- methylated amorphous SiO2 as a model for SiOCH, with 2.8 Si–CH3 nm⁻² and 1.4 OH nm⁻², reaction O-H* + RuO4 → O-RuO3(OH)*, 1.45 nm² supercell: optB88-vdW//r²SCAN+rVV10 (remark: r2SCAN+rVV10 missed its lab check on barriers; one patch of a glass that a learned potential made; the slab may have a lower form) TS energy relative to separated reactants 0.69 eV
- hydrogenated amorphous silicon carbonitride (SiCN:H) with 39% H (modelled as Si36N22C28H54), reaction Si-C + HBr → Si-Br + H-C of one molecule with one Si-C bond, at one 1.89 Å bond picked for a low transition state, with the attacked Si bonded to 1 H, 2 N and 1 C, and the leaving C to 1 H and 3 Si at angles of 99°, 112° and 124° to the bond: rev-vdW-DF2 on r²SCAN+rVV10 geometries (remark: barely checked against measurements; the glass is a bond-switching model; probably about 0.2 eV too low, to judge by coupled cluster on molecules; the highest of 2 saddles) energy of the activated complex relative to the free gas and the bare glass 0.48 eV, ΔE‡ relative to the molecule's lowest minimum beside the bond 0.98 eV
- Si(100)(2×1)-Cl, one Cl atop each dimer atom, etch step (*Ge)2(*GeCl)SiCl + Cl(g) → (*Ge)2SiCl2 + *GeCl• (Cl• breaking the Si-Ge dimer bond, from the Si side; Ge in place of three of the site's Si neighbours), 1.18 nm² surface cell: rev-vdW-DF2//r²SCAN+rVV10 (remark: r2SCAN+rVV10 missed its lab check on barriers; its electronic state is in doubt; other bonds change too; semilocal DFT tends to lower or remove radicals' barriers; the etchant has already bound at the start; the saddle may be that of another motion; without the halogen atom's spin-orbit coupling) TS energy relative to separated reactants -1.29 eV
- fluorinated bixbyite In2O3(111), with 10.1 F per nm², etch step *InF4 + *O + HF(g) + HF(g) → *InF4-F + *O-H + HF(g) (HF splitting its H-F bond over InF4 and O, with a second HF as the proton's relay), 1.78 nm² cell: RPBE//r²SCAN+rVV10 (remark: not checked against measurements; a barrierless path may exist; a higher saddle may lie on the way; the saddle covers only a later part of the step; the saddle may be that of another motion; the surface has many forms, and lower ones may exist) TS energy relative to separated reactants -0.22 eV
- amorphous Na2Si2O5, reaction Na-O + H2O → Na-OH + H-O of one molecule with one Na-O bond, mean over 3 typical bonds: r²SCAN on r²SCAN+rVV10 geometries (remark: barely checked against measurements; a learned potential made the glass; probably about 0.2 eV too low, to judge by coupled cluster on molecules; the search is unsure in glasses with a metal; many such bonds gave no path; at some sites the attacked bond doesn't fully break) energy of the activated complex relative to the free gas and the bare glass 0.64 eV
- clean (110) facet of W, reaction [S]* + Mo(NMe2)4 → NMe2* + [S]Mo(NMe2)3* (Mo(NMe2)4 = tetrakis(dimethylamido)molybdenum) at a full inhibitor layer of butanethiol (bound by BuSH → C4H9* + S* + ½ H2; 2.7 per nm²), 1.48 nm² supercell: optB88-vdW//r²SCAN+rVV10 (remark: not checked against measurements; the top may be a constrained point on the way into the layer) TS energy relative to separated reactants -0.42 eV
- amorphous HfO2 with 6.7 OH per nm², reaction [C2H5O]* + Ru(tmm)(CO)3 → [C2H5O]Ru(tmm)(CO)2* + CO (Ru(tmm)(CO)3 = tricarbonyl(trimethylenemethane)ruthenium) at a full inhibitor layer of ethanol (bound by EtOH + OH* → C2H5O* + H2O; 5.9 per nm²), less one molecule per cell,, 1.19 nm² cell: rev-vdW-DF2//r²SCAN+rVV10 (remark: not checked against measurements; a higher saddle may lie on the way; from a constrained structure, not a true saddle; one patch of a glass that a learned potential made; the constraint may raise the top) TS energy relative to separated reactants 2.93 eV, energy barrier with respect to the adsorbed state 3.43 eV
- O-terminated TiN(111) with 1 ML O on the sites of the next N layer and H on 1/3 of the O atoms, reaction O-H* + Hf(NO3)4 → O-Hf(NO3)3* + HNO3, 0.93 nm² supercell: RPBE//r²SCAN+rVV10 (remark: r2SCAN+rVV10 missed its lab check on barriers; a lower path may exist) TS energy relative to separated reactants 1.76 eV